Simulation summary

Formula	Symmetry	Method	Remark	E_form [eV atom⁻¹]
GaAl₃N₂Bi₂	Cmm2	r²SCAN+D3(BJ)+SOC	-	-0.29
Sr₂ZnN₂	C2/m	r²SCAN+D3(BJ)	-	-0.66
Ge₃S₄Te₂	P-3m1	LDA	-	-0.20
HfZr3Pt2N2	P3m1	r2SCAN	-	-1.32
Ir₂In₂B	Immm	AM05	doubtful: it includes the strain energy of another functional's geometry	-0.20
TaS₂H	R3m	r²SCAN+D3(BJ)	-	-1.05
AgAlSn	F-43m	r2SCAN	-	0.11
Sr₂CdO₃	Imm2	SevenNet-l3i5 (machine-learned potential)	-	-2.16
Ti₂W₂GeSi	P4mm	OFR2	doubtful: it includes the strain energy of another functional's geometry	-0.35
LaCN₂Cl	P2₁/m	PBEsol	-	-1.31
SnInSeS	R3m	r2SCAN	-	-0.37
BaSn₂Te₃	P-3m1	revTPSS	-	-0.80